First-principles data

At the PBEsol+D3(BJ) level, the neutral point defect Te_Cd (site 2 of 4) in Cd4Hg2S3Te3 (P1) (relative to the pure elements, supercell of 24 atoms) (remark: doubtful: it includes the strain energy of another functional's geometry) shows a ΔE_f of 2.15 eV.
According to PBEsol, the (0 0 1) facet of Au2CuSn4 (C2/m) (17.6 Å thin film) has a density of states within about 0.2 eV of the Fermi energy of 0.391 states/eV per atom.
At the r2SCAN+rVV10 level, the (0 1 0) facet of TaNbNi2Al4 (Cm) (3.8 Å thin film) shows a density of states within about 0.2 eV of the Fermi energy of 0.701 states/eV per atom.
According to rev-vdW-DF2, CrTeSe4 (P2/m) has a magnetization M of 0.36 Bohr magnetons per atom.